Computed values

Compound, Space group, Method, Result
Be2GeSiN4, Pmn21, hybrid DFT (HSE06), calculated band gap 5.88 eV
Ba4Cu3Si20 clathrate(111) surface, -, DFT (r2SCAN), surface energy 0.89 J/m²